Compound & Case & Theory & HOMO eigenvalue at an interatomic distance of 0.9 Å [eV] & HOMO eigenvalue at an interatomic distance of 1 Å [eV] & HOMO eigenvalue at an interatomic distance of 1.1 Å [eV] & HOMO eigenvalue at an interatomic distance of 1.2 Å [eV] & HOMO eigenvalue at an interatomic distance of 1.3 Å [eV] & HOMO eigenvalue at an interatomic distance of 1.4 Å [eV] \\
\hline
isolated neutral Lu–Lu diatomic system & best candidate found for the electronic ground state & scalar-relativistic r2SCAN & -4.16 & -4.71 & -3.61 & -3.38 & -3.43 & -3.21 \\